DFT results

Task: estimate the HSE06 result for a neutral interstitial O atom (O(i)) in Al1 Pt3 Sc2 (R-3m) (24-atom supercell, elemental reference states) (remark: doubtful: it includes the strain energy of another functional's geometry).
Answer: formation enthalpy -2.82 eV

Q: What does optB88-vdW give for a neutral vacancy on the Ge sublattice (V(Ge)) in Ge1 Ir1 Mg1 Ru1 (F-43m) (32-atom supercell, elemental reference states) (remark: doubtful: it includes the strain energy of another functional's geometry)?
A: The formation enthalpy is 4.03 eV.

Task: estimate the r2SCAN result for a neutral Zn vacancy (site 2 of 2) in ScZn2SbO6 (R3) (40-atom cell, from the pure elements).
Answer: formation enthalpy 6.07 eV

Task: estimate the rev-vdW-DF2 result for a neutral S-on-Mo antisite (next to 6 S) in Mo3Re2S7Te3 (Cm) (30-atom cell, from the pure elements) (remark: doubtful: it includes the strain energy of another functional's geometry).
Answer: formation enthalpy 5.43 eV

Task: estimate the r2SCAN result for neutral Sn on the S site (Sn(S)) (next to 1 Cd and 5 Pb) in Cd1 Pb6 S8 Sn1 (P2/m) (32-atom supercell, elemental reference states).
Answer: formation enthalpy 3.19 eV

Task: estimate the vdW-DF2 result for neutral Y on the Ba site (Y(Ba)) in Ba2 Hf1 O6 Y1 (Fm-3m) (40-atom supercell, elemental reference states) (remark: doubtful: it includes the strain energy of another functional's geometry).
Answer: formation enthalpy -1.14 eV

Q: What does r²SCAN+SOC give for neutral Ti on the Cu site (Ti(Cu)) in Cu1 In1 Pd1 Ti1 (F-43m) (32-atom supercell, elemental reference states) (remark: doubtful: it includes the strain energy of another functional's geometry)?
A: The formation enthalpy is 0.23 eV.

Q: What does LDA give for a neutral vacancy on the H sublattice (v(H)) in H1 Te2 V1 (R3m) (28-atom supercell, elemental reference states) (remark: doubtful: it includes the strain energy of another functional's geometry)?
A: The formation enthalpy is 0.40 eV.